Calculated properties

Q: What does r2SCAN+rVV10+SOC give for CsHg (space group P-1)?
A: The formation energy is -0.27 eV per atom.